According to r2SCAN, MgCdO$_{2}$ (R-3m) has a static dielectric constant of 14.